adsorbed NH₂ on rutile GeO₂(110) after fluorination to 5.6 terminal plus 5.6 bridging F per nm², coverage 0.93 per nm², intact; HSE06-D3//r2SCAN+rVV10 (remark: not checked against measurements; depends on the slab's thickness); adsorption energy (negative if bound): -0.27 eV
Cu(hfac)(cod) adsorbed on Al/Cu-terminated θ-CuAl2(101), cod: 1,5-cyclooctadiene, hfac: hexafluoroacetylacetonate; optB88-vdW//rev-vdW-DF2 (remark: the same calculation in rev-vdW-DF2 missed its lab check); adsorption energy (negative if bound): -2.68 eV; formation energy (against Cu(s), CH4(g), H2O(g), HF(g) and H2(g)): 14.87 eV